| formula | space group | case | method | remark | result |
|---|---|---|---|---|---|
| NbO₅Ta | Pm | N_O defect (site 3 of 5), 10% N | PBEsol | - | lattice constant a 3.865 Å; lattice constant b 3.867 Å; lattice constant c 6.805 Å; mean distance from the doped site to its 3 nearest neighbours 2.068 Å; change in volume per atom 1.142 % |
| ordered InTe₀.₅Se₀.₅ | R3m | nanosheet, 2 layers | PW91 | doubtful | electron affinity 4.34 eV |
| S₄Ti₃ (0001) surface | P6₃/m | 8.4 Å film | PBEsol | - | surface energy 1.15 J/m2 |
| Sc2PBr3 | P4/mmm | - | PET-MAD-S 1.6 (machine-learned potential) | - | elastic constant C44 23.54 GPa |
| CoFe₂Ni (110) surface | P4/mmm | 6.2 Å film | revPBE | - | density of states within about 0.2 eV of the Fermi level 0.824 states/eV per atom; spin polarisation near the Fermi level -52.13 %; largest spin moment on one atom 3.065 μB |
| AgAl₃Cu (112̄0) surface | P3m1 | 8.5 Å film | PBE | - | work function 4.41 eV |
| Si4GeSn3 | P2 | As substituting for Sn (next to 2 Si and 2 Sn), 16.7% As | PBE | - | density of states within about 0.4 eV of the Fermi level 0.171 states/eV per atom |
| ordered Cd₀.₇₅Hg₀.₂₅S₀.₅Se₀.₅ | Pmm2 | I_Se defect (next to 2 Cd and 2 Hg), 1 in 8 | PBE | - | lattice constant a 4.315 Å; lattice constant b 8.717 Å; lattice constant c 6.146 Å; mean distance from the doped site to its 4 nearest neighbours 3.070 Å; change in volume per atom 2.709 % |
| mohite (dicopper tin trisulfide) | - | (010) slab, 11.4 Å film | LDA | doubtful: it includes the strain energy of another functional's geometry | surface energy 0.71 J/m2 |
| sodium cuprate(III) (NaCuO₂) | C2/m | - | PBE+U | - | theoretical widest gap near the Fermi level 1.825 eV; theoretical gap between filled and empty levels 0.917 eV |
| BeP₂Si | - | (112̄0) slab, about 11 Å thick (on the ordered crystal's own axes), with Sb for the outermost P | PBEsol | - | electron affinity 4.76 eV |
| Mn₂Na₁₄O₉ | P3̄ | P_O defect (site 3 of 3), 1 in 9 | r2SCAN | - | net spin moment of the cell 9 μB; largest spin moment on one atom 4.011 μB |
| nickel monoaluminide (NiAl) | P2₁3 | (001) slab, 4.6 Å film | PBE | - | density of states within about 0.2 eV of the Fermi level 0.578 states/eV per atom |
| HfN₆NbTa₄ | Cm | - | r2SCAN | doubtful: it includes the strain energy of another functional's geometry | formation energy -1.21 eV/atom |
| AlAsIn₂Sb₂ (112̄0) surface | P3m1 | 6.7 Å film | PBE | - | mean distance to the nearest neighbour 2.686 Å; distance between the film's outermost nuclei 5.305 Å; shortest distance between two atoms 2.497 Å |
| Ti2InC | P63/mmc | (11-20) surface, 7.8 Å film | r2SCAN | - | density of states within about 0.2 eV of the Fermi level 0.769 states/eV per atom |
| ordered Sn₀.₅Ge₀.₅O₂ | Cmmm | In_Ge defect, 1 in 4 | PET-OMat-S (machine-learned potential) | - | substitution energy 1.91 eV |
| ZrMoS4 | P-6m2 | W substituting for Mo, 1 in 4 | rev-vdW-DF2 | - | substitution energy 0.19 eV |
| GeSb₂Se₂Te₂ | R3m | - | PBE | - | theoretical gap between filled and empty levels 0.141 eV |
| MoS₂Se₂Ta | P6̄m2 | Bi_Ta defect, 1 in 4 | LDA | - | density of states within about 0.4 eV of the Fermi level 0.282 states/eV per atom |
| NbWSi4 | C2/m | (100) surface, 16.0 Å film | PBE | - | work function 4.37 eV |
| ordered W₀.₅Mo₀.₅SSe | Pm | nanosheet, 2 layers | rev-vdW-DF2 | doubtful | electron affinity 3.79 eV |
| WO3 | Pm-3m | neutral W vacancy, 32-atom cell, W-rich | SCAN | doubtful: it includes the strain energy of another functional's geometry | formation energy 19.02 eV |
| BiSbSeTe₂ | C2/m | nanosheet, 2 layers | HSE06 | - | theoretical smallest direct gap 0.743 eV |